When tetragonal Fe3Ge [I4/mmm] is calculated with r2SCAN with spin-orbit coupling, self-consistent, the magnetic anisotropy energy density K calculated self-consistently with r²SCAN is 1.26 MJ/m³ and the self-consistent r2SCAN magnetic anisotropy energy per magnetic atom is 0.128 meV.
When orthorhombic ThMnAl [Imma] is calculated with r2SCAN with spin-orbit coupling, self-consistent, the magnetic anisotropy energy density K calculated self-consistently with r²SCAN is 0.82 MJ/m³ and the self-consistent r2SCAN magnetic anisotropy energy per magnetic atom is 0.320 meV.